Computed values

Task: estimate the r2SCAN result for the 12 Ga atoms in non-crystalline In–Ga–Zn oxide with [In]:[Ga]:[Zn] = 2:1:3 (quenched structure 4, no defects) (remark: not checked against measurements; a learned potential made the glass).
Answer: site-to-site standard deviation of the initial-state gallium 1s core-level shift 0.19 eV, minimum minus mean Ga 1s binding energy in the initial-state approximation -0.47 eV and ΔBE_max(Ga 1s) (initial-state approximation, referenced to the site average) 0.26 eV